Calculated properties

Task: estimate the revPBE result for monoclinic YSc4GaN6 (C2) (remark: doubtful: it includes the strain energy of another functional's geometry).
Answer: heat of formation -1.57 eV/atom

Task: estimate the optB88-vdW result for orthorhombic TaW2ReSe8 (Pmm2) (remark: doubtful: it includes the strain energy of another functional's geometry).
Answer: heat of formation -0.49 eV/atom

Task: estimate the PBE result for tetragonal YSc2InN4 (I-4m2) (remark: doubtful: it includes the strain energy of another functional's geometry).
Answer: heat of formation -1.25 eV/atom

Q: What does PBE give for hexagonal CdHgTe2 (P-6m2) (started as P-6m2)?
A: The heat of formation is -0.16 eV/atom.